Simulation summary

We ran PBEsol on a neutral H interstitial defect (H_{i}) in TiTa2VSi8 in C2 (supercell size: 36 atoms, reference: pure elements) and found that its formation energy E_f is 1.2 eV.

We ran r²SCAN-L on a neutral Cu-on-Cr antisite (Cu_{Cr}) in CuCrO2 in C2/m (supercell size: 32 atoms, reference: pure elements) (remark: doubtful: it includes the strain energy of another functional's geometry) and found that its formation energy E_f is 4.1 eV.